Q: What does MEAM (force field) give for monoclinic MnFe5 (#10) (-0.5% biaxial strain in the (010) plane)?
A: The mean atomic volume is 11.7 Å3/atom.

Task: estimate the PET-MAD-S 1.6 (machine-learned potential) result for rhombohedral KNaI2 (#166) (+3% biaxial strain in the (0001) plane).
Answer: mean atomic volume 39.6 Å3/atom